Crystal; Case; Theory; Remark; Result
a-SiOₓ (x = 1.75, Si40O70 model); reaction Si-O + H2 → Si-H + H-O of one molecule with one Si-O bond, lowest obtained in a survey of bonds of the same type; r2SCAN+rVV10; "barely checked against measurements; the glass is a bond-switching model; probably about 0.2 eV too low, to judge by coupled cluster on molecules"; transition-state energy relative to the gas-phase molecule and pristine glass 1.81 eV
α-cristobalite SiO2(101) with single silanols (one OH per surface Si) at 4.9 per nm²; reaction O-H* + Cr(acac)3 → O-Cr(acac)2* + Hacac (first ligand exchange), A = 1.63 nm² per surface cell; ωB97M-V//r2SCAN+rVV10; "r2SCAN+rVV10 missed its lab check on barriers; a structure isn't fully relaxed; the saddle may be that of another motion"; ΔE‡ measured from the infinitely separated reactants -0.26 eV
amorphous GeSe2; reaction Se-Se + H2S → Se-SH + H-Se of one molecule with one Se-Se bond, at one 2.34 Å bond picked for a low transition state and for a low product, with the attacked Se bonded to 1 Se and 1 Ge, and the leaving Se to 1 Se and 1 Ge at an angle of 101° to the bond; PBE0-D3(BJ) on r2SCAN+rVV10 geometries; "barely checked against measurements; a learned potential made the glass; other bonds change too; probably about 0.2 eV too low, to judge by coupled cluster on molecules; a higher saddle may lie on the way; counted from a lower form of the glass"; transition-state energy relative to the gas-phase molecule and pristine glass 0.73 eV
amorphous-phase As2Se3; reaction As-As + H2 → As-H + H-As of one molecule with one As-As bond, single As–As bond (2.54 Å) chosen for a low TS energy, attacked As with 2 Se and 1 As neighbours, leaving As with 2 Se and 1 As neighbours at angles of 84° and 99° to the bond; r2SCAN+rVV10; "barely checked against measurements; a learned potential made the glass; other bonds change too; probably about 0.2 eV too low, to judge by coupled cluster on molecules; the gap nearly closes, so one determinant may be unreliable"; "transition-state energy relative to the gas-phase molecule and pristine glass 1.86 eV; energy barrier relative to the most stable pre-reaction complex at the bond 1.89 eV"
organosilicate glass (SiCOH) with one methyl group to three Si (modelled as Si30C10O55H30); reaction Si-O + H2S → Si-SH + H-O of one molecule with one Si-O bond, at one 1.63 Å bond picked for a low product, with the attacked Si bonded to 3 O and 1 C, and the leaving O to 2 Si at an angle of 151° to the bond; r2SCAN on r2SCAN+rVV10 geometries; "barely checked against measurements; the glass is a bond-switching model; probably about 0.2 eV too low, to judge by coupled cluster on molecules"; "transition-state energy relative to the gas-phase molecule and pristine glass 1.92 eV; energy barrier relative to the most stable pre-reaction complex at the bond 1.59 eV"
β-Si3N4(0001) surface with 6.0 NH2/nm² and 6.0 NH/nm²; "reaction N-InMe2* + N2H4 → N-InMe(NHNH2)* + CH4 (co-reactant's ligand exchange; following N-H* + InMe3 → N-InMe2* + CH4; the grafted In is bonded to one N and two NH2 of the surface), in-plane supercell area of 1.50 nm²"; HSE06-D3(BJ)//r2SCAN+rVV10; r2SCAN+rVV10 missed its lab check on barriers; "energy of the activated complex with the isolated reactants taken as zero 0.83 eV; reverse barrier from the adsorbed products 1.49 eV"
amorphous GeSe; reaction Ge-Se + H2 → Ge-H + H-Se of one molecule with one Ge-Se bond, mean over 3 typical bonds; PBE0-D3(BJ) on r2SCAN+rVV10 geometries; "barely checked against measurements; a learned potential made the glass; probably about 0.2 eV too low, to judge by coupled cluster on molecules; many such bonds gave no path; at some sites the attacked bond doesn't fully break; at some sites it includes a lasting rearrangement of the glass"; transition-state energy relative to the gas-phase molecule and pristine glass 1.87 eV
amorphous-phase Si2N2O; reaction Si-O + CH3OH → Si-OCH3 + H-O of one molecule with one Si-O bond, lowest obtained in a survey of bonds of the same type; rev-vdW-DF2 on r2SCAN+rVV10 geometries; "barely checked against measurements; a learned potential made the glass; probably about 0.2 eV too low, to judge by coupled cluster on molecules; the attacked bond doesn't fully break"; transition-state energy relative to the gas-phase molecule and pristine glass 0.05 eV
amorphous-phase Si4O5N2; reaction Si-N + H2 → Si-H + H-N of one molecule with one Si-N bond, one 1.84 Å bond taken as a low-TS, low-product site, its attacked Si bound to 3 O and 1 N and its leaving N bound to 3 Si at 110° and 142° to the bond; r2SCAN+rVV10; "barely checked against measurements; a learned potential made the glass; probably about 0.2 eV too low, to judge by coupled cluster on molecules"; "transition-state energy relative to the gas-phase molecule and pristine glass 1.23 eV; energy barrier relative to the most stable pre-reaction complex at the bond 0.92 eV"
amorphous-phase La2Si2O7; reaction Si-O + NH3 → Si-NH2 + H-O of one molecule with one Si-O bond, at one 1.64 Å bond selected for low product energy, attacked Si coordinated by 4 O, leaving O by 1 Si and 2 La, its other bonds at 86° and 165° to the breaking bond; r2SCAN on r2SCAN+rVV10 geometries; "barely checked against measurements; a learned potential made the glass; other bonds change too; probably about 0.2 eV too low, to judge by coupled cluster on molecules; the search is unsure in glasses with a metal"; transition-state energy relative to the gas-phase molecule and pristine glass 1.98 eV
amorphous SiOCN (hydrogen content 11 at.%, cell composition Si40O40N18C10H14); reaction Si-O + H2S → Si-SH + H-O of one molecule with one Si-O bond, at a typical Si–O–Si linkage of 120°, breaking bond 1.62 Å, target Si bonded to 3 O and 1 N, leaving O to 2 Si; rev-vdW-DF2 on r2SCAN+rVV10 geometries; "barely checked against measurements; the glass is a bond-switching model; probably about 0.2 eV too low, to judge by coupled cluster on molecules; the attacked bond doesn't fully break"; "transition-state energy relative to the gas-phase molecule and pristine glass 2.61 eV; energy barrier relative to the most stable pre-reaction complex at the bond 3.00 eV"
amorphous-phase Zn2SiO4; reaction Si-O + H2 → Si-H + H-O of one molecule with one Si-O bond, at one 1.65 Å bond selected for low product energy, attacked Si coordinated by 4 O, leaving O by 1 Si and 2 Zn, its other bonds at 91° and 111° to the breaking bond; r2SCAN+rVV10; "barely checked against measurements; a learned potential made the glass; other bonds change too; probably about 0.2 eV too low, to judge by coupled cluster on molecules; the search is unsure in glasses with a metal; reducing the cations instead may be far more favourable"; "transition-state energy relative to the gas-phase molecule and pristine glass 2.04 eV; energy barrier relative to the most stable pre-reaction complex at the bond 1.88 eV"
hydroxylated (0001) surface of wurtzite-type ZnO, bearing 5.6 bridging OH groups per square nanometre; reaction OH* + N2H4 → NHNH2* + H2O (surface group's replacement), A = 1.08 nm² per surface cell; HSE06-D3(BJ)//r2SCAN+rVV10; "not checked against measurements; the polar slab has an unscreened field; the product isn't quite the equation's"; "ΔE‡ measured from the infinitely separated reactants -1.33 eV; reverse barrier from the adsorbed products 0.10 eV"
clean InAs(001)-(2×4)β2; reaction PH2C(CH3)3(g) → PHC(CH3)3* + H* (dissociative adsorption) at the two atoms of one dimer (bare As and bare As), top-layer dimer, 2.96 nm² cell; r2SCAN+rVV10; this method missed its lab check on barriers; "ΔE‡ measured from the infinitely separated reactants 0.62 eV; barrier for the back reaction out of an intermediate 1.32 eV"
Si(100)-(2×1), with one H on each dimer atom; etch step (*Si)2(*SiH)Si(NH2) + HCl(g) → (*Si)2SiCl(NH2) + *SiH2 (HCl breaking the Si-Si dimer bond), 1.18 nm² cell; HSE06-D3(BJ)//r2SCAN+rVV10 with a ωB97M-V cluster correction; "r2SCAN+rVV10 missed its lab check on barriers; a higher saddle may lie on the way"; "transition-state energy minus the sum of the isolated reactant energies 1.01 eV; activation energy of the reverse reaction 2.16 eV"
phosphosilicate glass with one P to eight Si (modelled as Si32P4O74); reaction P=O + H2 → P(H)-OH of one molecule with one P=O bond, at one 1.46 Å bond picked for a low transition state, with the attacked P bonded to 4 O, and the double bond's O to 1 P; rev-vdW-DF2 on r2SCAN+rVV10 geometries; "barely checked against measurements; the glass is a bond-switching model; other bonds change too; probably about 0.2 eV too low, to judge by coupled cluster on molecules; the highest of 2 saddles"; "transition-state energy relative to the gas-phase molecule and pristine glass 1.55 eV; energy barrier relative to the most stable pre-reaction complex at the bond 1.58 eV"